Calculated properties

WRu3 (space group Pm-3m) by GGA-PBE → density of states within about 0.2 eV of the Fermi level 0.871 states/eV per atom, mean Fermi velocity 5.039 10⁵ m/s, shear modulus (Hill average) 169.8 GPa, Young's modulus (Hill average) 432.7 GPa, elastic constant C11 465.0 GPa, elastic constant C12 245.9 GPa